Simulation summary

* WAgCu, (100)-oriented slab, approximately 11 Å thick, with Ru on the outermost Ag sites: DFT (PBEsol) calculated band-gap energy 0.0 eV
* BaZn2Sb2, (100)-oriented slab, approximately 13 Å thick, indexed in the ordered unit cell, with Cd on the outermost Zn sites: DFT (PBEsol) calculated band-gap energy 0.0 eV
* TaWN [P4/nmm]: DFT (r2SCAN) calculated band-gap energy 0.0 eV
* Mg2In7 [P-31m], (10-11) surface, 8.4 Å film: DFT (r2SCAN) calculated band-gap energy 0.0 eV